1. C4H10Cl2N2NiO2 [P2_1/c]: r2SCAN+rVV10 m*_DOS (electrons) 14 m₀, 300 K effective density of conduction-band states NC 1.3e+21 cm^-3, gap to the next-higher conduction band in the same spin channel 0.00 eV, energy of the opposite-spin conduction band minimum above the CBM 1.81 eV, hole eff. mass 7.6 m₀, density of states effective mass of holes 5.1 m₀